Computed values

crystal  symmetry  system  method  remark  result  experiment
CsNO3  Pmmn  -  HSE06  -  computed E_gap 5.26 eV  -
CrGeF6  No. 148  -  r²SCAN  -  θD^el 340.8 K  -
MnCo2Pd  P4mm  at 6 GPa  PET-OMat-S (machine-learned potential)  without LO-TO splitting  top zone-centre optical mode 269 cm⁻¹  -
Zr3Ru6SnGe2  Immm  -  r²SCAN  -  mean interatomic distance between germanium and its 8 nearest neighbouring atoms 2.716 Å  -
Co3Si  No. 194  +2.4% axial strain in the [0001] direction  rVV10  -  density of electronic states g(E) within roughly 0.2 eV on either side of the Fermi level 1.197 states/eV per atom; strain energy per atom 7.145 meV/atom; uniaxial stress (+ tensile, − compressive) 9.202 GPa  -
GaAl2N3  Imm2  +1% biaxial strain in the (001) plane  r²SCAN  -  volume per atom 10.8 Å3/atom  -
MoLi2NaF6  No. 148  +1.5% axial strain in the [0001] direction  r²SCAN  without LO-TO splitting  top zone-centre optical mode 530 cm⁻¹  -
TiSi4C5  I-4  -  LDA  doubtful: it includes the strain energy of another functional's geometry  E_form -0.13 eV atom⁻¹  -
InSc2YN4  No. 99  under biaxial strain of +1.5% in the (001) plane  MS0  -  strain energy per atom 3.699 meV/atom; ⟨σ∥⟩ (tension positive) 4.835 GPa  -
KMgSbCl6  P312  -  PBEsol  without LO-TO splitting  top zone-centre optical mode 292 cm⁻¹  -
TaZnPtNi  I-4m2  -  PBEsol  -  stiffness matrix element C13 191.4 GPa; stiffness matrix element C33 304.8 GPa; stiffness matrix element C44 77.07 GPa; orientationally averaged unscreened plasma frequency 3.658 eV; intraband plasma energy for polarisation parallel to the basal plane 4.291 eV; ħω_p,c 1.820 eV  -
Cu3Ca2Sb  No. 166  -  r²SCAN  -  density of electronic states g(E) within roughly 0.2 eV on either side of the Fermi level 0.456 states/eV per atom; orientationally averaged unscreened plasma frequency 4.156 eV; intraband plasma energy for polarisation parallel to the basal plane 3.227 eV; ħω_p,c 5.567 eV; ⟨ρλ⟩ (orientational average) 17.39 10⁻¹⁶ Ω m²; resistivity–mean free path product in the basal plane 25.05 10⁻¹⁶ Ω m²  -
Ni2YGeSb  No. 42  -  PET-OMat-S (machine-learned potential)  -  volume per atom 17.9 Å3/atom  -
InPO4  No. 65  -  AM05  -  computed E_gap 1.12 eV  InPO4 (orthorhombic, Cmcm): band gap 4.5 eV
Mg3Ga2O6  R3m  -  LDA  doubtful: it includes the strain energy of another functional's geometry  E_form -2.43 eV atom⁻¹  -
AuRuLa4  No. 65  -  PET-OMat-S (machine-learned potential)  -  E_form -0.34 eV atom⁻¹  -
BaCaSnO4  Cmcm  on the lattice of BaSrSnO4  SevenNet-0 (machine-learned potential)  without LO-TO splitting  top zone-centre optical mode 700 cm⁻¹  -
CuYOS  No. 166  -  r²SCAN  -  wavenumber of the lowest-lying optical phonon at the Brillouin zone centre (negative if imaginary) 81.70 cm⁻¹  -
Sr5CaAs4  No. 164  -  PBEsol  -  direction-averaged hole mass mh (harmonic mean) 0.257 m₀; G_VRH 16.59 GPa; VRH-averaged elastic modulus E 43.30 GPa; stiffness matrix element C11 65.90 GPa; stiffness matrix element C12 33.83 GPa  -
TlPdMg4  No. 97  -  LDA  doubtful: it includes the strain energy of another functional's geometry  E_form -0.25 eV atom⁻¹  -
W2VZr  No. 123  with the lattice vectors of NbVW2  PBEsol  -  density of electronic states g(E) within roughly 0.2 eV on either side of the Fermi level 1.100 states/eV per atom; average vF 4.745 10⁵ m/s; orientationally averaged unscreened plasma frequency 7.722 eV; intraband plasma energy for polarisation parallel to the basal plane 7.873 eV; ħω_p,c 7.410 eV; ⟨ρλ⟩ (orientational average) 5.079 10⁻¹⁶ Ω m²  -
NiTa  No. 11  -  r²SCAN  -  transverse sound velocity vt of the polycrystalline aggregate 2.215 km s⁻¹; θD^el 307.5 K  -
MgPd2Sc3  No. 123  with the lattice vectors of Sc3Pd2Zn  rev-vdW-DF2  doubtful: the average over energy may be far from the value at the Fermi level itself, and can even change the other way  density of electronic states g(E) within roughly 0.2 eV on either side of the Fermi level 0.681 states/eV per atom  -
Al5Si  No. 65  -  MACE-MPA-0 (machine-learned potential)  -  E_form 0.07 eV atom⁻¹  -